At the optB88-vdW level, trigonal S5SeSn3 in P3m1 shows a mean electron effective mass of 0.36 electron masses.